Within transition-state theory on optB88-vdW//r²SCAN+rVV10 (no better than guessing on published processes), the initial uptake of tetrakis(dimethylamido)hafnium after the inhibitor (dimethylamino)trimethylsilane (100 Pa; a layer with a one-molecule gap in each cell wherever it stays) on bare W(110) versus AlN(0001), with NH2 on three in four of the top Al atoms and NH3 on the rest (precursor at 10 Pa) (remark: r2SCAN+rVV10 missed its lab check on sticking probabilities; first steps on ideal surfaces, not a film's selectivity; this approach missed its lab check on selectivity; uptake on W(110) may be too high) is found to have a log10 of the uptake rate on W(110) over that on AlN (150 °C) of 7.1, a log10 of the uptake rate on W(110) over that on AlN (250 °C) of 7.3 and a log10 of the uptake rate on W(110) over that on AlN (350 °C) of 7.4.